DFT results

Crystal; Symmetry; Case; Functional; Remark; Result
Hf5N6Y; C2/m; neutral point defect V_N (site 1 of 2), 36-atom host supercell; DFT (r2SCAN); -; "mean outward shift of the defect site's first shell of neighbours 0.024 Å; largest shift of a host atom 0.057 Å"
AsP5Sr8; I-4; -; rev-vdW-DF2; doubtful: it includes the strain energy of another functional's geometry; formation energy -1.1 eV/atom